With DFT (r2SCAN), we obtain for a chlorine atom occupying an aluminum lattice site in Mo3Al (space group Pm-3n) (remark: not checked against measurements) a formation energy above that of the most favorable Cl site, at the Mo-rich extreme where the formation energy of a native defect falls to zero of 0.00 eV, a formation energy above that of the most favorable Cl site, at the Al-rich extreme where the formation energy of a native defect falls to zero of 1.42 eV and a ΔEf relative to the most stable Cl site (midpoint chemical potentials) of 0.04 eV.
With B3LYP-D4/C-PCM, we obtain for the sixth transition state in the aqueous cleavage of the Si-N bond of SiH(NH2)2-NHSiH3 (a cluster model of hydrogen-rich nitride or polysilazane) by water (helped by H3PO4) (3 further explicit waters, etchant at 1 mol/L, associative path; at this point: H transfer) a length of the Si–N bond to the leaving group of 1.808 angstrom and a magnitude of the imaginary vibrational frequency of 545 cm⁻¹.
With DFT (r2SCAN), we obtain for hafnium dioxide (space group #14) (baddeleyite form, lattice parameters a < b < c, monoclinic angle β = 100°, under (011)[-100] shear stress only) (remark: this method missed its lab check; the functionals may not fail in the same way) an ideal shear strength (first maximum of the true stress) of 16.9 GPa and an ideal-strength-to-shear-modulus ratio of 0.151.
With DD-PBE0 on HSE06 geometries, we obtain for the Re_Si defect in alpha-quartz silicon dioxide (charge -1, spin 2, about C2 symmetry, nucleus: Si with 4 O at 1.57 to 1.63 Å, 3.31 Å from the atom with the most spin, mean of 2 alike) (remark: the ground state is unsure; the isotropic part lacks core polarization) a ²⁹Si isotropic hyperfine coupling constant of -7.03 MHz and a b(²⁹Si) (A∥ = a + 2b) of -0.67 MHz.
Calculations on a C atom (in C4F2; bonded to F and 2 C) of reacted hexafluorobutadiene (split into C4F2 (on N and Ta) and 4 × F (on Ta)) on adsorbate-free cubic-phase TaN(100) with structural distortion (0.65 nm⁻² coverage) with r²SCAN+rVV10 (remark: the thin slab distorts; the surface is metastable, as it has a lower form; other products may be lower) yield a bond length d(C-F) of 1.34 angstrom, a shortest C-C bond distance of 1.39 angstrom, a longest C–C bond length of 1.42 angstrom and a height h above the top non-H atom of the adsorbate-free slab of 1.8 angstrom.
Calculations on the aqueous cleavage of the Si-N bond of Si(OH)3-NH2 (a cluster model of silicon nitride) by water (helped by NH4⁺) (3 further explicit waters, etchant at 1 mol/L, associative path) with LC-ωPBE-D3(BJ)/SMD//B3LYP-D4 (remark: this method missed its lab check) yield a free energy of the pre-reaction complex with respect to the isolated reactants at 25 °C of 25.0 kJ/mol, a Gibbs free energy of the first transition state (Si-O bond formation and H transfer) relative to the separated reactants at 25 °C of 35.4 kJ/mol, a G_rel of the 1st intermediate (adduct, T = 25 °C, referenced to separated reactants) of 30.7 kJ/mol, a Gibbs free energy change from the isolated reactants to the second transition state (involving 2 H transfers) at 25 °C of 27.0 kJ/mol, a ΔG of the second intermediate vs. separated reactants (adduct, 25 °C) of -3.4 kJ/mol and a free energy of the third transition state (Si-N bond breaking) with respect to the isolated reactants at 25 °C of 13.6 kJ/mol.
Calculations on an O atom (bonded to 1 In, 1 Ga and 2 Zn; 2.98 Å from the defect) at an O vacancy holding one H (charge -1; as H on metal; the missing O was bonded to 1 In and 3 Zn; nearest metals Zn at 1.7 Å, Zn at 1.9 Å, Zn at 2.6 Å, In at 3.1 Å and Ga at 3.3 Å) in InGaZnO4 (amorphous) with LAK on r²SCAN geometries (remark: such values missed their lab check; a learned potential made the glass; metals trap two of the electrons, and in HSE06 such forms are almost never as stable as charge +1) yield a nuclear quadrupole coupling constant C_Q of ¹⁷O of 2.67 MHz.
With DD-PBE0 on HSE06 geometries, we obtain for the C_i–P_Si center in 4H-carborundum (at the h site of the Si sublattice in 4H, +1 charge state, total spin 1, near-Cs symmetry) (remark: such values missed their lab check; not corrected for spin contamination; values under 150 MHz may be the supercell's) a ZFS parameter D (spin-spin only) of 1854 MHz and a magnitude of the zero-field splitting parameter E (spin-spin contribution only) of 111 MHz.
Calculations on Sn on Zr's site in monoclinic ZrO2 (space group P21/c) (charge +1, spin 1/2, about C1 symmetry, nucleus: O with 1 Sn at 2.03 Å and 2 Zr at 2.06 to 2.17 Å, 2.75 Å from the atom with the most spin) with PBEsol on HSE06 geometries yield a ¹⁷O isotropic hyperfine coupling constant of -2.19 MHz, an anisotropic part b of the ¹⁷O hyperfine interaction (A∥ = a_iso + 2b) of -7.21 MHz, an oxygen-17 quadrupole coupling constant (QCC) of -2.54 MHz and a spin density integrated over the atom's Voronoi cell of 0.044 electrons.
With optB88-vdW//r²SCAN+rVV10, we obtain for the reaction O-H* + MoO2Cl2 → O-MoO2Cl* + HCl at a full inhibitor layer of (dimethylamino)trimethylsilane (bound by SiMe3(NMe2) + H* → SiC3H9* + C2H7N; 3.9 per nm²), less one molecule per cell, on amorphous Ta2O5 with 4.7 OH per nm² (1.27 nm² cell) (remark: not checked against measurements; one patch of a glass that a learned potential made; the slab has a lower form) an energy of the transition state with respect to the separated reactants of 0.04 eV, an ETS − EIS, with the adsorbed state as initial state (IS) of 0.86 eV, a ΔE‡ shift of the TS level by the inhibitor (inhibited − uninhibited, best site on each) of 1.30 eV, a ΔE_rxn (separated reactants → adsorbed products) of -0.67 eV and a ΔE, separated reactants → separated products of -0.32 eV.
With r²SCAN-D4//ωB97X-D3(BJ), we obtain for the gas-phase dissociation InH(NMe2)2 → InH(NMe2) + NMe2 (remark: not checked against measurements) a ΔE_diss(0 K) of 2.18 eV.
Calculations on the gas-phase reaction HfCpCl3 + Si(NH2)4 → Hf(NHSi(NH2)3)CpCl2 + HCl (second reactant: a molecular model of an amino group; surface modeled: silicon nitride) with ωB97X-D3(BJ) (remark: the new group bends back onto the metal, which a surface may not allow) yield a r_Hf–N (new bond in product 1) of 2.07 angstrom, a first-product Mayer bond order for the newly created Hf–N bond of 1.00 and a Hirshfeld charge of Hf in the first product of 0.57 e.